| compound | system | functional | remark | result |
|---|---|---|---|---|
| the reaction Co(CH3CH(CH2)CH3)(tmeda)Cl* + H* → Co(tmeda)Cl* + CH3CH(CH3)CH3* on Al/Co-terminated CoAl(110) | tmeda: tetramethylethylenediamine | harmonic transition-state theory on rev-vdW-DF2 | this method missed its lab check on barriers; a bond is so stretched that an adsorbate may be little more than its pieces; the barrier may be far too high, as the path may not begin at the reactant's lowest pose; the path may not begin at the reactant's pose; further bonds break past the saddle | log₁₀(k_1/s⁻¹), forward step, per site with θ = 1 for each adsorbed reactant, T = 200 °C 1.0; log₁₀(k_1/s⁻¹), forward step, per site with θ = 1 for each adsorbed reactant, T = 300 °C 3.1; log₁₀(k_1/s⁻¹), forward step, per site with θ = 1 for each adsorbed reactant, T = 400 °C 4.6 |
| the reaction CH3N(CH2)CH3* → CH3N(CH)CH3* + H* on Co(0001) | - | harmonic transition-state theory on r²SCAN+rVV10//rev-vdW-DF2 | the same calculation in rev-vdW-DF2 missed its lab check on barriers | lg(k_fwd/s⁻¹) at 200 °C 7.1; lg(k_fwd/s⁻¹) at 300 °C 8.1; lg(k_fwd/s⁻¹) at 400 °C 8.9; log10 of the reverse reaction rate per site in s⁻¹ at unit coverages and 300 °C 7.3 |
| the reaction SiH2Cl2* → SiH2Cl* + Cl* on Mo(321) | - | harmonic transition-state theory on optB88-vdW//rev-vdW-DF2 | the same calculation in rev-vdW-DF2 missed its lab check on barriers; it probably has a faster way to split; the saddle is mainly another motion than the bond's breaking; further bonds break past the saddle | lg(k_fwd/s⁻¹) at 200 °C 12.2; lg(k_fwd/s⁻¹) at 300 °C 12.3; lg(k_fwd/s⁻¹) at 400 °C 12.4; log10 of the reverse reaction rate per site in s⁻¹ at unit coverages and 300 °C -16.1; log10 of the probability of reaction per surface impingement from the gas at 300 °C 0.0 |
| reaction SiF* → F* + Si* on Mo/Si-terminated tetragonal MoSi2(110) | - | harmonic transition-state theory on optB88-vdW//rev-vdW-DF2 | the same calculation in rev-vdW-DF2 missed its lab check on barriers | lg(k_fwd/s⁻¹) at 200 °C 5.3; lg(k_fwd/s⁻¹) at 300 °C 6.6; lg(k_fwd/s⁻¹) at 400 °C 7.5; log10 of the reverse reaction rate per site in s⁻¹ at unit coverages and 300 °C 7.5 |
| Al(CH3)2ClF(ads) → Al(CH3)ClF(ads) + CH3(ads) on Al3Ti(110) with Al termination | - | harmonic transition-state theory on r²SCAN+rVV10//rev-vdW-DF2 | the same calculation in rev-vdW-DF2 missed its lab check on barriers | lg(k_fwd/s⁻¹) at 200 °C 2.1; lg(k_fwd/s⁻¹) at 300 °C 3.7; lg(k_fwd/s⁻¹) at 400 °C 4.9; log10 of the reverse reaction rate per site in s⁻¹ at unit coverages and 300 °C 2.3 |
| elementary step cyclo[C(CH2CH3)CH2CH2CH2CH2]* → cyclo[C(CH2CH3)CH2CH2CH2CH]* + H* on the Ru(10-11) surface | - | harmonic transition-state theory on rev-vdW-DF2 | this method missed its lab check on barriers | lg(k_fwd/s⁻¹) at 200 °C 13.0; lg(k_fwd/s⁻¹) at 300 °C 13.1; lg(k_fwd/s⁻¹) at 400 °C 13.1; log10 of the reverse reaction rate per site in s⁻¹ at unit coverages and 300 °C 5.9 |
| the reaction Ir(C2H5)F5* → IrF5* + C2H5* on Ir(111) | - | harmonic transition-state theory on r²SCAN+rVV10//rev-vdW-DF2 | the same calculation in rev-vdW-DF2 missed its lab check on barriers; only an estimate, as no saddle converged | lg(k_fwd/s⁻¹) at 200 °C -1.9; lg(k_fwd/s⁻¹) at 300 °C 0.7; lg(k_fwd/s⁻¹) at 400 °C 2.5; log10 of the reverse reaction rate per site in s⁻¹ at unit coverages and 300 °C -2.8 |
| transfer of HN(CH3)2 from adsorbed Ta(HN(CH3)2)(NH) onto the N-terminated ε-TaN(10-11) surface to leave adsorbed Ta(NH) | - | harmonic transition-state theory on r²SCAN+rVV10//rev-vdW-DF2 | the same calculation in rev-vdW-DF2 missed its lab check on barriers; the barrier may be too low, as DFT didn't follow the whole path; the barrier may be far too high, as the path may not begin at the reactant's lowest pose | lg(k_fwd/s⁻¹) at 200 °C 1.0; lg(k_fwd/s⁻¹) at 300 °C 3.1; lg(k_fwd/s⁻¹) at 400 °C 4.6; log10 of the reverse reaction rate per site in s⁻¹ at unit coverages and 300 °C 1.6 |